Relaxed structures from a DFT study of these cases, among others:
- the reaction N(surface) + 3 HF(g) → 3 F(surface) + NH3(g) on AlN(0001), with three F for every four top Al atoms, after replacing 1.0 N per nm² by 3 F each
- the reaction N(surface) + 3/2 F2(g) → 3 F(surface) + 1/2 N2(g) on AlN(0001), with three F for every four top Al atoms, after replacing 1.0 N per nm² by 3 F each
- the removal of one surface atom as AlF3(g) on AlN(0001), with three F for every four top Al atoms, after replacing 1.0 N per nm² by 3 F each
- the reaction N(surface) + 3 HF(g) → 3 F(surface) + NH3(g) on AlN(0001), with three F for every four top Al atoms, after replacing 2.0 N per nm² by 3 F each
- the reaction N(surface) + 3/2 F2(g) → 3 F(surface) + 1/2 N2(g) on AlN(0001), with three F for every four top Al atoms, after replacing 2.0 N per nm² by 3 F each
- the removal of one surface atom as AlF3(g) on AlN(0001), with three F for every four top Al atoms, after replacing 2.0 N per nm² by 3 F each
- the reaction N(surface) + 3 HF(g) → 3 F(surface) + NH3(g) on AlN(0001), with three F for every four top Al atoms, after replacing 3.0 N per nm² by 3 F each
- the reaction N(surface) + 3/2 F2(g) → 3 F(surface) + 1/2 N2(g) on AlN(0001), with three F for every four top Al atoms, after replacing 3.0 N per nm² by 3 F each

They can include metastable forms and reference structures, such as a clean host or a free molecule. Learned potentials proposed many of the starting structures, and made any amorphous part.

The surface at one coverage (Al48F12H9N47), relaxed in r2SCAN+rVV10 with the first 57 atoms held:
116
Lattice="10.7517 0 0 -5.3759 9.3113 0 0 0 30" pbc="T T F"
H 1.787 0.009 2
H -0.885 1.552 2
H 1.787 3.095 2
H 7.163 3.113 2
H 4.49 4.656 2
H 1.787 6.216 2
H 7.163 6.198 2
H -0.885 7.759 2
H 1.787 9.302 2
N 7.169 0.002 3.022
N 4.48 1.552 3.022
N 9.854 1.552 3.023
N 1.793 3.105 3.023
N 7.169 3.102 3.022
N -0.896 4.656 3.022
N 4.478 4.656 3.023
N -3.583 6.209 3.022
N 1.793 6.206 3.023
N -0.898 7.759 3.023
N 4.48 7.759 3.022
N -3.583 9.309 3.023
Al 3.621 0.064 3.586
Al 0.896 1.552 3.617
Al 6.198 1.552 3.586
Al 3.621 3.04 3.586
Al -1.755 3.167 3.586
Al 0.823 4.656 3.586
Al 6.272 4.656 3.617
Al -1.755 6.144 3.586
Al 3.621 6.271 3.586
Al 0.896 7.759 3.617
Al 6.198 7.759 3.586
Al 3.621 9.248 3.586
N 3.584 0 5.481
N 8.96 0 5.481
N 0.896 1.552 5.481
N 6.272 1.552 5.481
N -1.792 3.104 5.481
N 3.584 3.104 5.481
N 0.896 4.656 5.481
N 6.272 4.656 5.481
N -1.792 6.207 5.481
N 3.584 6.207 5.481
N -4.48 7.759 5.481
N 0.896 7.759 5.481
Al 1.792 0 6.069
Al 7.168 0 6.069
Al -0.896 1.552 6.069
Al 4.48 1.552 6.069
Al 1.792 3.104 6.069
Al 7.168 3.104 6.069
Al -0.896 4.656 6.069
Al 4.48 4.656 6.069
Al -3.584 6.207 6.069
Al 1.792 6.207 6.069
Al -0.896 7.759 6.069
Al 4.48 7.759 6.069
N 4.489 1.522 7.933
N -0.892 1.556 7.95
N 1.797 3.098 7.896
N -0.906 4.657 7.919
N 4.484 4.678 7.933
N 1.795 6.227 7.942
N -3.602 9.305 7.935
N 7.174 0.016 8.007
N 7.153 3.102 7.983
N -3.582 6.208 7.984
N -0.879 7.721 7.958
N 4.476 7.779 8.002
Al -1.79 3.111 8.409
Al 0.914 1.563 8.54
Al 3.599 3.1 8.463
Al 0.901 4.652 8.473
Al -1.807 9.268 8.522
Al 6.245 1.553 8.647
Al 6.252 4.666 8.616
Al -1.788 6.18 8.62
Al 3.575 6.214 8.603
Al -4.476 7.768 8.638
Al 0.905 7.761 8.624
Al 8.97 0.03 8.656
F -1.644 3.193 10.176
N 3.612 3.07 10.279
N 0.907 4.604 10.285
N 0.976 1.627 10.379
N -1.844 9.193 10.361
N 6.17 4.693 10.477
N -1.77 6.085 10.533
N 3.523 6.207 10.505
N 0.911 7.751 10.529
N 8.996 0.121 10.589
N 6.127 1.54 10.577
N -4.466 7.788 10.551
Al 1.896 3.173 10.931
Al 4.254 1.471 10.97
Al 1.8 0.091 11.147
Al 4.322 4.593 11.11
Al 1.702 6.111 11.083
Al 7.155 6.177 11.125
Al -0.918 7.722 11.109
Al 7.152 0.032 11.176
Al -0.672 4.707 11.233
Al 4.466 7.747 11.164
Al -0.589 1.429 11.345
Al 6.554 3.151 11.443
F -0.41 3.092 12.184
F 2.616 4.35 12.226
F 2.935 1.419 12.258
F 7.911 3.058 12.395
F 0.324 5.759 12.379
F 0.401 0.431 12.469
F 5.107 3.495 12.456
F -1.223 8.047 12.717
F 7.126 0.086 12.834
F 7.135 6.012 12.78
F 4.242 7.473 12.792

The surface at one coverage (Al48F15H9N46), relaxed in r2SCAN+rVV10 with the first 57 atoms held:
118
Lattice="10.7517 0 0 -5.3759 9.3113 0 0 0 30" pbc="T T F"
H 1.787 0.009 2
H -0.885 1.552 2
H 1.787 3.095 2
H 7.163 3.113 2
H 4.49 4.656 2
H 1.787 6.216 2
H 7.163 6.198 2
H -0.885 7.759 2
H 1.787 9.302 2
N 7.169 0.002 3.022
N 4.48 1.552 3.022
N 9.854 1.552 3.023
N 1.793 3.105 3.023
N 7.169 3.102 3.022
N -0.896 4.656 3.022
N 4.478 4.656 3.023
N -3.583 6.209 3.022
N 1.793 6.206 3.023
N -0.898 7.759 3.023
N 4.48 7.759 3.022
N -3.583 9.309 3.023
Al 3.621 0.064 3.586
Al 0.896 1.552 3.617
Al 6.198 1.552 3.586
Al 3.621 3.04 3.586
Al -1.755 3.167 3.586
Al 0.823 4.656 3.586
Al 6.272 4.656 3.617
Al -1.755 6.144 3.586
Al 3.621 6.271 3.586
Al 0.896 7.759 3.617
Al 6.198 7.759 3.586
Al 3.621 9.248 3.586
N 3.584 0 5.481
N 8.96 0 5.481
N 0.896 1.552 5.481
N 6.272 1.552 5.481
N -1.792 3.104 5.481
N 3.584 3.104 5.481
N 0.896 4.656 5.481
N 6.272 4.656 5.481
N -1.792 6.207 5.481
N 3.584 6.207 5.481
N -4.48 7.759 5.481
N 0.896 7.759 5.481
Al 1.792 0 6.069
Al 7.168 0 6.069
Al -0.896 1.552 6.069
Al 4.48 1.552 6.069
Al 1.792 3.104 6.069
Al 7.168 3.104 6.069
Al -0.896 4.656 6.069
Al 4.48 4.656 6.069
Al -3.584 6.207 6.069
Al 1.792 6.207 6.069
Al -0.896 7.759 6.069
Al 4.48 7.759 6.069
N -0.901 1.566 7.921
N 1.759 3.077 7.949
N 7.182 3.107 7.921
N 7.162 6.165 7.949
N 1.783 9.295 7.938
N 4.499 1.563 7.958
N -0.882 4.68 7.975
N 4.464 4.667 7.953
N 1.812 6.196 7.975
N -0.916 7.771 7.975
N 4.48 7.781 7.958
N -3.566 9.303 7.953
Al 8.951 0.028 8.434
Al 6.301 1.559 8.434
Al 3.598 0.03 8.603
Al 0.871 1.512 8.59
Al -1.782 3.121 8.574
Al 3.551 3.106 8.551
Al 0.908 4.638 8.615
Al 6.25 4.614 8.59
Al -1.813 6.209 8.615
Al 3.604 6.234 8.603
Al -4.462 7.731 8.551
Al 0.887 7.744 8.624
F 8.944 0.28 10.164
F 6.522 1.678 10.164
N 0.799 1.375 10.445
N -1.77 3.142 10.418
N 3.438 3.109 10.38
N 6.168 4.484 10.445
N -4.402 7.635 10.38
N 0.813 7.616 10.426
N 3.618 0.064 10.534
N 3.622 6.269 10.534
N 0.921 4.598 10.558
N -1.854 6.2 10.558
Al 1.805 6.232 10.97
Al -0.881 7.783 10.97
Al -0.902 4.644 11.064
Al 4.382 4.571 11.058
Al -3.608 9.184 11.058
Al 1.632 2.922 11.162
Al 7.09 5.978 11.162
Al 9.784 1.609 11.283
Al 7.254 3.07 11.283
Al 4.051 1.694 11.369
Al 4.818 7.459 11.369
F 5.495 2.182 12.21
F 4.518 8.954 12.21
F 8.178 1.749 12.257
F 0.057 2.677 12.411
F 7.666 4.491 12.411
F 2.655 2 12.467
F 5.78 6.402 12.467
F 3.927 4.504 12.681
F -3.438 8.757 12.681
F 1.652 6.353 12.827
F -0.7 7.712 12.827
F -0.637 5.104 12.876
Al 0.131 6.434 13.639
F 0.174 6.509 15.253

The surface at one coverage (Al48F18H9N45), relaxed in r2SCAN+rVV10 with the first 57 atoms held:
120
Lattice="10.7517 0 0 -5.3759 9.3113 0 0 0 30" pbc="T T F"
H 1.787 0.009 2
H -0.885 1.552 2
H 1.787 3.095 2
H 7.163 3.113 2
H 4.49 4.656 2
H 1.787 6.216 2
H 7.163 6.198 2
H -0.885 7.759 2
H 1.787 9.302 2
N 7.169 0.002 3.022
N 4.48 1.552 3.022
N 9.854 1.552 3.023
N 1.793 3.105 3.023
N 7.169 3.102 3.022
N -0.896 4.656 3.022
N 4.478 4.656 3.023
N -3.583 6.209 3.022
N 1.793 6.206 3.023
N -0.898 7.759 3.023
N 4.48 7.759 3.022
N -3.583 9.309 3.023
Al 3.621 0.064 3.586
Al 0.896 1.552 3.617
Al 6.198 1.552 3.586
Al 3.621 3.04 3.586
Al -1.755 3.167 3.586
Al 0.823 4.656 3.586
Al 6.272 4.656 3.617
Al -1.755 6.144 3.586
Al 3.621 6.271 3.586
Al 0.896 7.759 3.617
Al 6.198 7.759 3.586
Al 3.621 9.248 3.586
N 3.584 0 5.481
N 8.96 0 5.481
N 0.896 1.552 5.481
N 6.272 1.552 5.481
N -1.792 3.104 5.481
N 3.584 3.104 5.481
N 0.896 4.656 5.481
N 6.272 4.656 5.481
N -1.792 6.207 5.481
N 3.584 6.207 5.481
N -4.48 7.759 5.481
N 0.896 7.759 5.481
Al 1.792 0 6.069
Al 7.168 0 6.069
Al -0.896 1.552 6.069
Al 4.48 1.552 6.069
Al 1.792 3.104 6.069
Al 7.168 3.104 6.069
Al -0.896 4.656 6.069
Al 4.48 4.656 6.069
Al -3.584 6.207 6.069
Al 1.792 6.207 6.069
Al -0.896 7.759 6.069
Al 4.48 7.759 6.069
N 1.771 3.082 7.927
N 7.147 3.121 7.927
N -0.895 4.659 7.926
N -0.861 7.756 7.927
N 7.181 0.012 7.97
N -0.899 1.576 7.953
N 4.481 1.552 7.976
N 4.466 4.658 7.982
N -3.567 6.191 7.975
N 1.769 6.207 7.957
N 4.493 7.765 7.951
N -3.578 9.289 7.955
Al 8.932 3.119 8.429
Al 0.893 4.638 8.416
Al -1.766 6.227 8.453
Al 8.994 0.004 8.622
Al 0.889 1.517 8.599
Al 6.29 1.576 8.6
Al 3.542 3.09 8.55
Al 6.275 4.655 8.632
Al 3.563 6.252 8.589
Al 0.909 7.777 8.643
Al -1.777 9.272 8.583
Al 6.272 7.741 8.658
F 8.704 3.405 10.129
F 0.827 4.412 10.171
F -1.514 6.297 10.176
N 0.927 1.497 10.432
N 3.53 6.23 10.442
N -1.695 9.23 10.444
N 9.023 0.024 10.472
N 6.305 1.648 10.5
N 3.459 3.092 10.461
N 6.19 4.629 10.507
N -4.448 7.724 10.523
N 0.961 7.833 10.5
Al 4.381 4.67 10.794
Al 4.447 1.553 10.89
Al 7.253 0.082 10.973
Al -3.479 9.256 11.076
Al 1.65 3.083 11.231
Al 4.488 7.748 11.335
Al 7.235 3.216 11.41
Al -0.771 7.732 11.415
Al -0.635 1.285 11.508
Al 6.93 6.168 11.506
Al 1.889 6.44 11.485
F 8.717 2.22 12.1
F 2.135 4.675 12.153
F -2.386 7.157 12.186
F 7.834 4.749 12.279
F 0.22 6.332 12.257
F 0.377 2.761 12.431
F 5.464 6.405 12.524
F 2.959 7.383 12.554
F 4.959 9.168 12.565
F 2.092 0.434 12.674
F 4.347 1.764 12.657
F 7.191 0.318 12.76
F -0.397 8.779 12.877
F 6.471 2.7 13.004
Al 5.753 1.055 13.487
F 5.699 1.033 15.111

The surface at one coverage (Al48F21H9N44), relaxed in r2SCAN+rVV10 with the first 57 atoms held:
122
Lattice="10.7517 0 0 -5.3759 9.3113 0 0 0 30" pbc="T T F"
H 1.787 0.009 2
H -0.885 1.552 2
H 1.787 3.095 2
H 7.163 3.113 2
H 4.49 4.656 2
H 1.787 6.216 2
H 7.163 6.198 2
H -0.885 7.759 2
H 1.787 9.302 2
N 7.169 0.002 3.022
N 4.48 1.552 3.022
N 9.854 1.552 3.023
N 1.793 3.105 3.023
N 7.169 3.102 3.022
N -0.896 4.656 3.022
N 4.478 4.656 3.023
N -3.583 6.209 3.022
N 1.793 6.206 3.023
N -0.898 7.759 3.023
N 4.48 7.759 3.022
N -3.583 9.309 3.023
Al 3.621 0.064 3.586
Al 0.896 1.552 3.617
Al 6.198 1.552 3.586
Al 3.621 3.04 3.586
Al -1.755 3.167 3.586
Al 0.823 4.656 3.586
Al 6.272 4.656 3.617
Al -1.755 6.144 3.586
Al 3.621 6.271 3.586
Al 0.896 7.759 3.617
Al 6.198 7.759 3.586
Al 3.621 9.248 3.586
N 3.584 0 5.481
N 8.96 0 5.481
N 0.896 1.552 5.481
N 6.272 1.552 5.481
N -1.792 3.104 5.481
N 3.584 3.104 5.481
N 0.896 4.656 5.481
N 6.272 4.656 5.481
N -1.792 6.207 5.481
N 3.584 6.207 5.481
N -4.48 7.759 5.481
N 0.896 7.759 5.481
Al 1.792 0 6.069
Al 7.168 0 6.069
Al -0.896 1.552 6.069
Al 4.48 1.552 6.069
Al 1.792 3.104 6.069
Al 7.168 3.104 6.069
Al -0.896 4.656 6.069
Al 4.48 4.656 6.069
Al -3.584 6.207 6.069
Al 1.792 6.207 6.069
Al -0.896 7.759 6.069
Al 4.48 7.759 6.069
N 4.485 1.531 7.913
N 1.788 3.107 7.927
N -0.865 4.659 7.947
N 4.48 4.66 7.921
N 1.769 6.208 7.949
N 7.163 6.189 7.931
N -0.927 7.743 7.934
N 1.777 0.014 7.964
N -0.888 1.542 8.029
N 7.185 3.103 7.97
N 4.49 7.798 7.964
N 1.8 9.304 7.995
Al -1.79 9.306 8.422
Al 0.915 1.586 8.547
Al -1.768 3.128 8.491
Al 3.59 3.084 8.517
Al 3.58 6.234 8.519
Al 6.278 7.737 8.464
Al 6.258 1.556 8.611
Al 0.924 4.642 8.638
Al 6.258 4.648 8.595
Al -1.807 6.18 8.6
Al 0.854 7.751 8.585
Al 3.581 9.298 8.775
F -1.585 3.387 10.245
F -4.318 7.617 10.199
F -1.793 9.278 10.18
F 1.134 1.808 10.265
N 3.634 3.032 10.317
N 3.531 6.222 10.336
N 6.16 4.659 10.436
N -1.86 6.117 10.436
N 0.719 7.718 10.444
N 6.161 1.54 10.458
N 0.971 4.606 10.568
N 3.452 9.181 10.682
Al 4.342 4.656 10.882
Al 1.765 6.253 11.026
Al 1.571 9.264 11.004
Al -0.758 4.848 11.237
Al 4.435 1.59 11.315
Al 7.152 6.109 11.344
Al 2.085 3.149 11.376
Al 6.709 3.17 11.445
Al -1.035 7.6 11.382
Al 4.062 7.554 11.559
F 8.096 2.349 12.112
F 2.883 1.635 12.203
F 5.518 6.62 12.166
F -0.656 9.213 12.205
F -0.168 1.604 12.302
F 3.343 4.467 12.338
F -2.687 7.492 12.265
F -0.234 6.32 12.42
Al 8.995 0.795 12.453
F 5.356 2.727 12.531
F 7.396 4.721 12.509
F 2.527 6.968 12.48
F 7.3 0.17 12.751
F -0.982 4.012 12.788
F 1.326 3.286 12.998
F 4.379 8.596 13.009
Al -0.192 2.741 13.747
F 9.209 1.602 14.104
F 0.179 3.135 15.29

The surface at one coverage (Al48F27H9N42), relaxed in r2SCAN+rVV10 with the first 57 atoms held:
126
Lattice="10.7517 0 0 -5.3759 9.3113 0 0 0 30" pbc="T T F"
H 1.787 0.009 2
H -0.885 1.552 2
H 1.787 3.095 2
H 7.163 3.113 2
H 4.49 4.656 2
H 1.787 6.216 2
H 7.163 6.198 2
H -0.885 7.759 2
H 1.787 9.302 2
N 7.169 0.002 3.022
N 4.48 1.552 3.022
N 9.854 1.552 3.023
N 1.793 3.105 3.023
N 7.169 3.102 3.022
N -0.896 4.656 3.022
N 4.478 4.656 3.023
N -3.583 6.209 3.022
N 1.793 6.206 3.023
N -0.898 7.759 3.023
N 4.48 7.759 3.022
N -3.583 9.309 3.023
Al 3.621 0.064 3.586
Al 0.896 1.552 3.617
Al 6.198 1.552 3.586
Al 3.621 3.04 3.586
Al -1.755 3.167 3.586
Al 0.823 4.656 3.586
Al 6.272 4.656 3.617
Al -1.755 6.144 3.586
Al 3.621 6.271 3.586
Al 0.896 7.759 3.617
Al 6.198 7.759 3.586
Al 3.621 9.248 3.586
N 3.584 0 5.481
N 8.96 0 5.481
N 0.896 1.552 5.481
N 6.272 1.552 5.481
N -1.792 3.104 5.481
N 3.584 3.104 5.481
N 0.896 4.656 5.481
N 6.272 4.656 5.481
N -1.792 6.207 5.481
N 3.584 6.207 5.481
N -4.48 7.759 5.481
N 0.896 7.759 5.481
Al 1.792 0 6.069
Al 7.168 0 6.069
Al -0.896 1.552 6.069
Al 4.48 1.552 6.069
Al 1.792 3.104 6.069
Al 7.168 3.104 6.069
Al -0.896 4.656 6.069
Al 4.48 4.656 6.069
Al -3.584 6.207 6.069
Al 1.792 6.207 6.069
Al -0.896 7.759 6.069
Al 4.48 7.759 6.069
N 4.536 1.548 7.948
N -0.862 1.567 7.921
N 1.766 3.142 7.946
N 7.179 3.108 7.915
N 7.169 6.168 7.95
N 4.476 7.729 7.941
N -3.625 9.255 7.949
N 4.438 4.64 7.963
N -0.88 4.702 7.997
N 1.785 6.22 7.968
N -0.919 7.809 7.972
N 1.821 9.309 7.959
Al 0.889 7.776 8.433
Al 6.318 1.56 8.455
Al -1.777 3.109 8.535
Al 6.25 7.713 8.47
Al 9.032 0.009 8.607
Al 3.521 0.089 8.635
Al 0.952 1.561 8.607
Al 3.531 3.033 8.562
Al 6.237 4.613 8.55
Al 3.568 6.226 8.624
Al -1.802 6.251 8.612
Al 0.918 4.668 8.679
F 2.696 1.459 9.629
F 6.405 1.717 10.205
F 6.399 7.422 10.215
F 0.925 7.678 10.203
F 0.414 1.863 10.252
F 3.704 3.478 10.278
N 9.25 0.029 10.381
N 8.868 3.181 10.377
N 6.174 4.538 10.405
F -1.514 8.875 10.359
N 3.518 6.305 10.546
N 0.867 4.804 10.585
N -1.859 6.251 10.558
Al -0.964 4.665 10.952
Al 4.488 4.826 11.089
Al 7.203 5.839 11.143
Al 9.526 1.608 11.153
Al 7.169 3.082 11.288
Al 1.709 6.372 11.321
Al 3.881 7.939 11.421
Al -1.208 7.688 11.638
F 2.111 2.545 11.859
F -3.726 9.282 12.183
F 8.051 1.79 12.267
Al 1.205 3.974 12.32
F 0.121 6.796 12.306
F 2.356 7.794 12.291
F 5.731 2.493 12.424
F 7.704 4.487 12.374
F -0.33 9.185 12.401
F 6.363 6.555 12.461
F -0.162 1.636 12.613
F -0.518 4.231 12.657
F 4.332 4.52 12.713
F 2.013 5.382 12.863
F 4.83 8.226 12.906
F -2.283 7.653 13.039
Al 1.586 1.457 13.188
Al 5.098 1.258 13.415
Al -4.177 7.994 13.526
F 3.39 1.436 13.646
F 1.326 3.064 13.932
F 1.221 0.295 14.439
F 5.87 1.05 14.825
F 6.54 7.129 14.923
